First-principles data

hydroxyl-terminated bixbyite In2O3(111) with 3.4 bridging OH groups per square nanometer, Cl atom (in Cl3Hf; bonded to Hf, and to In of the surface) of reacted HfCl4 (split into Cl3Hf (on In and O) and Cl (on In)), surface concentration Γ = 0.56 nm⁻² by r2SCAN ΔSCF on r2SCAN+rVV10 geometries (remark: its lab check passed, but had no case like this; other products may be lower) → Cl 2p3/2 BE (vs. E_vac of the adsorbate-free surface, one-point calibration to experiment) 202.71 eV
hydroxylated α-Al2O3(1-102), with 4.1 terminal OH and 4.1 bridging OH per nm², Cl atom (in Cl3Si; bonded to Si; one of 3 alike) of reacted SiCl4 (split into Cl3Si (on O) and Cl (on Al)), coverage 0.82 per nm² by PBEsol ΔSCF on r2SCAN+rVV10 geometries (remark: its lab check passed, but had no case like this; other products may be lower) → Cl 2p3/2 BE (vs. E_vac of the adsorbate-free surface, one-point calibration to experiment) 205.93 eV
bare Ge(100), with buckled dimers (p(2×2)), Cl atom (bonded to Mo, and to Ge of the surface; one of 4 alike) of intact adsorbed MoOCl4, coverage 0.78 per nm² by PBEsol ΔSCF on r2SCAN+rVV10 geometries (remark: its lab check passed, but had no case like this; at best metastable, as a reacted form is lower) → Cl 2p3/2 BE (vs. E_vac of the adsorbate-free surface, one-point calibration to experiment) 203.91 eV
hydroxylated (001) surface of anatase TiO2 with 4.7 terminal OH groups per nm², Cl atom (bonded to Ti, and to Ti of the surface; accepting an H bond from O; one of 2 alike) of intact adsorbed TiCl4, surface concentration Γ = 0.78 nm⁻² by PBEsol ΔSCF on r2SCAN+rVV10 geometries (remark: its lab check passed, but had no case like this; the real surface's full reconstruction is left out; a bond of the surface opens) → Cl 2p3/2 BE (vs. E_vac of the adsorbate-free surface, one-point calibration to experiment) 204.58 eV